Simulation summary

PBEsol gives ScTaN2 in P63/mmc an a of 3.048 Å, a unit-cell edge length c of 10.52 Å, a density ρ of 9.963 g/cm³, a nearest-neighbor distance averaged over all atoms of 2.196 Å, a shortest center-to-vertex distance in the N coordination polyhedron of 2.196 Å and a distance from nitrogen to the furthest atom in its first coordination sphere of 2.198 Å. Experiment gives ScTaN2 (P63/mmc) a = 3.053, c = 10.569 Å (ScMN2-type (inverse MAX phase), powder X-ray diffraction).
PBE gives NbPI in #187 a DOS near E_F (about ±0.2 eV) of 0.953 states/eV per atom.